Simulation summary

Crystal  Symmetry  Method  Calculated E_gap [eV]
ordered In0.5Ga0.5As0.5P0.5  Pmm2  PBEsol  0.26